First-principles data

Within r²SCAN ΔSCF on r²SCAN+rVV10 geometries, a P atom (in PH2; bonded to 2 H, and to C of the surface) of reacted PH3 (split into PH2 (on C) and H (on Si)) on clean (11$\bar{2}$0) surface of the 4H polytype of SiC (coverage 0.93 per nm²) (remark: not checked against measurements; other products may be lower) is found to have a P 2p3/2 BE shift from P with 3 bonded H neighbors in PH$_{3}$ vapor of -0.44 eV, a P 2p3/2 CLS in the initial-state approximation, relative to P bonded to 3 H in an isolated PH$_{3}$ molecule of 2.42 eV and a final-state term of ΔBE(P 2p3/2) vs. gas-phase PH$_{3}$ (reference P bonded to 3 H) of -2.86 eV.